Calculated properties

Calculations on tetragonal perovskite PbTiO3 (-1% biaxial strain in the (001) plane) with PBEsol on HSE06 bands+SOC yield an orientation-averaged mobility of holes at room temperature of 68.23 cm2/V·s, a μp (∥ strained plane, avg., 300 K) of 85.73 cm2/V·s and a μh (300 K, perpendicular to the strained plane) of 33.23 cm2/V·s.
With PBEsol on HSE06 bands+SOC, we obtain for B3N2P in I-4m2 (-2% biaxial strain in the (100) plane) (remark: doubtful) an orientation-averaged mobility of holes at room temperature of 274.5 cm2/V·s and a μh (300 K, perpendicular to the strained plane) of 12.54 cm2/V·s.
Calculations on tetragonal ordered Sc0.5Al0.5N in P-4m2, no. 115 with PBEsol on HSE06 bands+SOC yield an orientation-averaged mobility of holes at room temperature of 51.41 cm2/V·s, a hole mobility within the (001) plane at room temperature of 29.79 cm2/V·s and a hole mobility parallel to c at room temperature of 94.63 cm2/V·s.
Calculations on tetragonal ordered Ga0.5Al0.5P in P-4m2, no. 115 (+1% biaxial strain in the (001) plane) with PBEsol on HSE06 bands+SOC yield an orientation-averaged mobility of holes at room temperature of 159.1 cm2/V·s, a μp (∥ strained plane, avg., 300 K) of 150.2 cm2/V·s and a μh (300 K, perpendicular to the strained plane) of 176.9 cm2/V·s.
Calculations on rhombohedral AlBNAs in R3m, no. 160 with PBEsol on HSE06 bands+SOC (remark: doubtful) yield an orientation-averaged mobility of holes at room temperature of 283.2 cm2/V·s, a hole mobility within the (001) plane at room temperature of 409.3 cm2/V·s, a hole mobility parallel to c at room temperature of 31.04 cm2/V·s, a μp (∥ stress, 300 K) of 31.04 cm2/V·s and an average hole mobility perpendicular to the stress at room temperature of 409.3 cm2/V·s.
Calculations on rhombohedral AlBAs2 in R3m, no. 160 with PBEsol on HSE06 bands+SOC (remark: doubtful) yield an orientation-averaged mobility of holes at room temperature of 632.4 cm2/V·s, a hole mobility within the (001) plane at room temperature of 851.4 cm2/V·s and a hole mobility parallel to c at room temperature of 194.4 cm2/V·s.
With PBEsol on HSE06 bands+SOC, we obtain for zinc-blende HfC (remark: doubtful) an orientation-averaged mobility of holes at room temperature of 146.9 cm2/V·s.
Calculations on rhombohedral TiSiC2 in R3m, no. 160 with PBEsol on HSE06 bands+SOC yield an orientation-averaged mobility of holes at room temperature of 44.40 cm2/V·s, a hole mobility within the (001) plane at room temperature of 29.59 cm2/V·s, a hole mobility parallel to c at room temperature of 74.02 cm2/V·s, a μp (∥ strained plane, avg., 300 K) of 29.59 cm2/V·s and a μh (300 K, perpendicular to the strained plane) of 74.02 cm2/V·s.
Calculations on tetragonal ordered AlAs0.5Sb0.5 in P-4m2, no. 115 (-2% biaxial strain in the (001) plane) with PBEsol on HSE06 bands+SOC (remark: doubtful) yield an orientation-averaged mobility of holes at room temperature of 798.3 cm2/V·s, a μp (∥ strained plane, avg., 300 K) of 923.2 cm2/V·s and a μh (300 K, perpendicular to the strained plane) of 548.6 cm2/V·s.
Calculations on trigonal CaAlSiH in P3m1, no. 156 with PBEsol on HSE06 bands+SOC yield an orientation-averaged mobility of holes at room temperature of 359.7 cm2/V·s, a hole mobility within the (001) plane at room temperature of 419.0 cm2/V·s, a hole mobility parallel to c at room temperature of 240.9 cm2/V·s, a μp (∥ strained plane, avg., 300 K) of 419.0 cm2/V·s and a μh (300 K, perpendicular to the strained plane) of 240.9 cm2/V·s.